First-principles data

crystal; symmetry; functional; volume [Å³ per atom]
As2BiGa4P; P-4m2, tetragonal; PET-MAD-S 1.6 (machine-learned potential); 24.2